Calculated properties

formula; case; method; remark; binding energy (positive if they attract) (S_O(+4) + Sr_Hf(0) → S_O–Sr_Hf(+4)) [eV]
monoclinic HfO2; (S_O + Sr_Hf) complex; PBE0; "S_O–Sr_Hf(+4) may not be converged; the host may rearrange around Sr_Hf(0)"; 3.74